DFT results

Within PBE+D3(BJ), LaSn$_2$ (space group Cmce) is found to have a cell volume per atom of 29.4 Å^3/atom.